crystal, symmetry, case, theory, remark, result
In2BiS, "R-3m, No. 166", -, PET-OMat-S (machine-learned potential), -, lowest zone-centre optic mode frequency (negative when imaginary) 53.81 cm^-1
TiGaSb, "P4/nmm, No. 129", -, GGA-PBEsol, -, bulk modulus B 99 GPa
CsCl-type RhAl, -, "+2% uniaxial strain along [110], other dimensions held", LDA (VWN), -, density of states N(E) averaged over approximately E_F ± 0.2 eV 0.338 states/eV per atom; mean magnitude of the group velocity on the Fermi surface 4.973 10⁵ m/s
Sr2Co3Ge, R-3m, -, r²SCAN, doubtful: it relaxed to a cell whose proportions differ from the given one's by over 8%, S-wave velocity of the polycrystalline material 1.859 km s⁻¹; Debye temperature derived from elastic moduli 232.9 K